{"compound": "IrCo5Ni", "space_group": "I4mm", "method": "PBEsol", "lattice constant a [Å]": 2.531, "lattice constant c [Å]": 24.12, "density [g/cm³]": 11.73, "mean distance to the nearest neighbour [Å]": 2.453, "shortest distance between two atoms [Å]": 2.424}